With PBEsol on r2SCAN geometries, we obtain for vacancy-assisted yttrium migration in ZrB2 (P6/mmm, hexagonal) (on Zr's site, paired with a vacancy of Zr) (remark: not checked against measurements; may not be converged with the cell's size) a vacancy–solute binding energy, positive for attraction of -0.17 eV.

Calculations on vacancy-assisted osmium migration in Ni2Al3 (P-3m1, trigonal) (on Al's site, paired with a vacancy of Al) with optB86b-vdW on r2SCAN geometries (remark: not checked against measurements; the host rearranges differently round the pair and the lone vacancy; in the lowest pair an atom of Ni has filled the Al vacancy and left its own site empty) yield a vacancy–solute binding energy, positive for attraction of 0.32 eV.

With PBEsol on r2SCAN geometries, we obtain for K migration by the vacancy mechanism in Mo3Si (Pm-3n) (on Mo's site, paired with a vacancy of Mo) (remark: not checked against measurements) a vacancy–solute binding energy, positive for attraction of 2.13 eV.

Calculations on vacancy-assisted nickel migration in HfC (Fm-3m, cubic) (on Hf's site, paired with a vacancy of Hf) with optB86b-vdW on r2SCAN geometries (remark: not checked against measurements) yield a vacancy–solute binding energy, positive for attraction of 2.32 eV.

Calculations on vacancy-assisted gold migration in IrAl (Pm-3m, cubic) (on Ir's site, paired with a vacancy of Ir) with PBEsol on r2SCAN geometries (remark: not checked against measurements) yield a vacancy–solute binding energy, positive for attraction of -0.01 eV.

Calculations on vacancy-assisted antimony migration in NbN (P-6m2, hexagonal) (on N's site, paired with a vacancy of N) with r2SCAN (remark: not checked against measurements; a structure wasn't relaxed in its final electronic state) yield a vacancy–solute binding energy, positive for attraction of 0.49 eV.

Calculations on vacancy-assisted scandium migration in CuAl2 (I4/mcm, tetragonal) (on Al's site, paired with a vacancy of Al) with RPBE on r2SCAN geometries (remark: not checked against measurements) yield a vacancy–solute binding energy, positive for attraction of 1.07 eV.

With r2SCAN, we obtain for vacancy-assisted bismuth migration in PtAl2 (Fm-3m, cubic) (on Al's site, paired with a vacancy of Al) (remark: not checked against measurements) a vacancy–solute binding energy, positive for attraction of 0.53 eV.

With r2SCAN, we obtain for vacancy-mediated vanadium diffusion on the titanium sublattice in Ti2CN (I41/amd, tetragonal) (an ordered alloy) (remark: not checked against measurements) a vacancy–solute binding energy, positive for attraction of 0.15 eV.

With r2SCAN, we obtain for vacancy-assisted copper migration in TiSi (Pnma, orthorhombic) (on Ti's site, paired with a vacancy of Ti, axes b < c < a) (remark: not checked against measurements) a vacancy–solute binding energy, positive for attraction of 0.30 eV.

Calculations on Y migration by the vacancy mechanism in TaC (Fm-3m) (on Ta's site, paired with a vacancy of Ta) with optB86b-vdW on r2SCAN geometries (remark: not checked against measurements) yield a vacancy–solute binding energy, positive for attraction of -0.06 eV.

Calculations on Bi migration by the vacancy mechanism in MoP (P-6m2) (on Mo's site, paired with a vacancy of Mo) with PBEsol on r2SCAN geometries (remark: not checked against measurements; a structure wasn't relaxed in its final electronic state) yield a vacancy–solute binding energy, positive for attraction of 0.48 eV.